an isolated pair of neutral Ti and Ag atoms, lowest electronic state found, spin-unrestricted by scalar-relativistic r2SCAN -> mean-square total spin ⟨S²⟩ at a distance of 1.2 Å 3.78, mean-square total spin ⟨S²⟩ at a distance of 1.3 Å 3.79, mean-square total spin ⟨S²⟩ at a distance of 1.4 Å 3.76, mean-square total spin ⟨S²⟩ at a distance of 1.5 Å 3.76, mean-square total spin ⟨S²⟩ at a distance of 1.6 Å 3.76, mean-square total spin ⟨S²⟩ at a distance of 1.8 Å 3.76
an isolated pair of neutral Al and Sr atoms, lowest electronic state found, spin-unrestricted by scalar-relativistic r2SCAN -> mean-square total spin ⟨S²⟩ at a distance of 1.8 Å 0.78, mean-square total spin ⟨S²⟩ at a distance of 2 Å 3.76, mean-square total spin ⟨S²⟩ at a distance of 2.2 Å 3.76, mean-square total spin ⟨S²⟩ at a distance of 2.4 Å 3.75, mean-square total spin ⟨S²⟩ at a distance of 2.6 Å 3.76, mean-square total spin ⟨S²⟩ at a distance of 2.8 Å 3.76